Cl_O in the TiN(001)/a-ZrO2/TiN(001) stack with 5.2 excess O per nm², 2.1 Å from the electrode's outer plane at interface 1, at a site bonded to 1 Ti + 2 Zr, 8.6×10¹³ per cm² / r²SCAN (remark: one site in one model; includes a wider rearrangement of the stack; another form of the defect shifts it differently; only its sign was checked against measurements) / electron Schottky barrier shift (positive if the effective work function rises): -0.34 eV